Calculated properties

rhombohedral Ca₂YN₂ in R-3m
functional: r2SCAN+rVV10
density: 3.31 g/cm³
energy above competing phases: 16 meV/atom
cohesive energy: 5.03 eV/atom
states at Fermi level: 0.14 per eV per atom

Ca8Ni15SiO24(O2)8 in Pm
functional: r2SCAN+U
remark: the magnetic order is undecided
largest atomic moment: 1.62 μB
magnetisation: 0.00 T
lead of parallel spins over the best other order: -7 meV per magnetic atom

Ba3B14 in P4/mmm
functional: r2SCAN+rVV10
formation energy: -0.5 eV per atom

Y4SbTe4 in I4/m
functional: GGA-PBEsol
bulk modulus: 47 GPa

MgS in P63/mmc
functional: HSE
formation energy: -1.6 eV per atom
experiment: MgS (Fm-3m): formation enthalpy -346 kJ/mol (298.15 K)

monoclinic Ag₂InGaSe₂S₂ in C2
functional: r2SCAN+rVV10
density: 5.33 g/cm³
energy above competing phases: 16 meV/atom
cohesive energy: 3.49 eV/atom

monoclinic MnFeSi₂N₄ in Pc
functional: r²SCAN
formation energy: -0.9 eV per atom

triclinic TiVO₄F·H₂O in P1
functional: HSE
calculated band gap: 3.1 eV

tetragonal Cd₇S₆Cl₂ (001) surface in P-4m2
functional: band alignment in G0W0 (on r2SCAN's bands)
ionisation energy by G0W0 at the most stable face: 8.16 eV
electron affinity by G0W0: 5.50 eV

LuTa2C3 in Immm, (001) surface
functional: r²SCAN
work function: 3.3 eV

Er4RuOs in C2/c
functional: r²SCAN
volume: 24 Å³ per atom

rhombohedral CoNiSi₄ in R-3m
functional: r²SCAN
volume: 13 Å³ per atom